DFT results

Bi2Cu2O2TeS in P4mm, holes; HSE06 with spin–orbit coupling; (PF/τ)_max (300 K) 26 ×10¹⁰ W/(m K² s); (PF/τ)_max (600 K) 52 ×10¹⁰ W/(m K² s); (PF/τ)_max (900 K) 70 ×10¹⁰ W/(m K² s)
Bi3 Ga1 O6 in Cmc2_1, p-type transport; HSE06 with spin–orbit coupling; (PF/τ)_max (300 K) 13 ×10¹⁰ W/(m K² s); (PF/τ)_max (600 K) 22 ×10¹⁰ W/(m K² s); (PF/τ)_max (900 K) 25 ×10¹⁰ W/(m K² s)
Ba3SiO5 in P-43m, holes; r2SCAN with spin–orbit coupling; (PF/τ)_max (300 K) 66 ×10¹⁰ W/(m K² s); (PF/τ)_max (600 K) 110 ×10¹⁰ W/(m K² s); (PF/τ)_max (900 K) 130 ×10¹⁰ W/(m K² s)
S1 Se1 Si1 in Ima2, p-type transport; r2SCAN with spin–orbit coupling; (PF/τ)_max (300 K) 12 ×10¹⁰ W/(m K² s); (PF/τ)_max (600 K) 24 ×10¹⁰ W/(m K² s); (PF/τ)_max (900 K) 31 ×10¹⁰ W/(m K² s)
F7 Pa1 Rb2 in C2/c, p-type transport; HSE06 with spin–orbit coupling (remark: The holes are so heavy that they may hop rather than move in bands, which the calculation assumes); (PF/τ)_max (300 K) 3.2 ×10¹⁰ W/(m K² s); (PF/τ)_max (600 K) 2.8 ×10¹⁰ W/(m K² s); (PF/τ)_max (900 K) 2.6 ×10¹⁰ W/(m K² s)
Ag1 Bi1 Ca1 Sr1 in F-43m, p-type transport; r2SCAN with spin–orbit coupling (remark: The undoped crystal's own electrons and holes change the coefficient by 10 μV/K or more up to 10¹⁹ per cm³ at 300 K, up to 10²⁰ at 600 K and up to 10²⁰ at 900 K, and the second set's often at heavier doping and lower temperature too. Those values, of which some even have their sign reversed, hang on the gap, and on giving electrons and holes the same relaxation time. r2SCAN usually makes a gap too narrow. HSE06 gives these bands a gap of 0.05 eV); maximum power factor per unit relaxation time (PF/τ) for Seebeck magnitudes ≥ 100 μV/K at 300 K 14 ×10¹⁰ W/(m K² s); maximum power factor per unit relaxation time (PF/τ) for Seebeck magnitudes ≥ 100 μV/K at 600 K 61 ×10¹⁰ W/(m K² s)
rhombohedral perovskite HgTiO3 in R-3c, p-type transport; HSE06 with spin–orbit coupling; (PF/τ)_max (300 K) 10 ×10¹⁰ W/(m K² s); (PF/τ)_max (600 K) 29 ×10¹⁰ W/(m K² s); (PF/τ)_max (900 K) 43 ×10¹⁰ W/(m K² s)
O4 Sn1 Zr1 in I4_1/a, p-type transport; HSE06 with spin–orbit coupling; (PF/τ)_max (300 K) 20 ×10¹⁰ W/(m K² s); (PF/τ)_max (600 K) 40 ×10¹⁰ W/(m K² s); (PF/τ)_max (900 K) 47 ×10¹⁰ W/(m K² s)
Ag(C4H4N2)(NO2) in C2/c, n-type conduction; HSE06 with spin–orbit coupling; (PF/τ)_max (300 K) 6.3 ×10¹⁰ W/(m K² s); (PF/τ)_max (600 K) 15 ×10¹⁰ W/(m K² s); (PF/τ)_max (900 K) 20 ×10¹⁰ W/(m K² s)
pyrite-type PdAs2, p-type transport; r2SCAN with spin–orbit coupling (remark: The undoped crystal's own electrons and holes change the coefficient by 10 μV/K or more up to 10²¹ per cm³ at 300 K, up to 10²¹ at 600 K and up to 10²¹ at 900 K, and the second set's often at heavier doping and lower temperature too. Those values hang on the overlap, and on giving electrons and holes the same relaxation time. r2SCAN can close a real gap. HSE06 gives these bands no gap); (PF/τ)_max (300 K) 10 ×10¹⁰ W/(m K² s); (PF/τ)_max (600 K) 33 ×10¹⁰ W/(m K² s); (PF/τ)_max (900 K) 45 ×10¹⁰ W/(m K² s)
LaInWO6 in P-31c, electrons; HSE06 with spin–orbit coupling; (PF/τ)_max (300 K) 4.3 ×10¹⁰ W/(m K² s); (PF/τ)_max (600 K) 11 ×10¹⁰ W/(m K² s); (PF/τ)_max (900 K) 16 ×10¹⁰ W/(m K² s)
Sr2Bi2O5 in P21/m, electrons; r2SCAN with spin–orbit coupling; (PF/τ)_max (300 K) 21 ×10¹⁰ W/(m K² s); (PF/τ)_max (600 K) 45 ×10¹⁰ W/(m K² s); (PF/τ)_max (900 K) 66 ×10¹⁰ W/(m K² s)
Cd1 Te1, p-type transport; HSE06 with spin–orbit coupling; (PF/τ)_max (300 K) 5.7 ×10¹⁰ W/(m K² s); (PF/τ)_max (600 K) 16 ×10¹⁰ W/(m K² s); (PF/τ)_max (900 K) 31 ×10¹⁰ W/(m K² s)
Ba2 O6 Pr1 Sb1 in R-3, n-type conduction; HSE06; maximum power factor per unit relaxation time (PF/τ) for Seebeck magnitudes ≥ 100 μV/K at 300 K 9.5 ×10¹⁰ W/(m K² s)
rhombohedral BaCeO3 in R-3c, electrons; r2SCAN with spin–orbit coupling (remark: The electrons are so heavy that they may hop rather than move in bands, which the calculation assumes); (PF/τ)_max (300 K) 1.4 ×10¹⁰ W/(m K² s); (PF/τ)_max (600 K) 2.4 ×10¹⁰ W/(m K² s); (PF/τ)_max (900 K) 3.7 ×10¹⁰ W/(m K² s)
rock salt KI, n-type conduction; r2SCAN with spin–orbit coupling; maximum power factor per unit relaxation time (PF/τ) for Seebeck magnitudes ≥ 100 μV/K at 900 K 12 ×10¹⁰ W/(m K² s)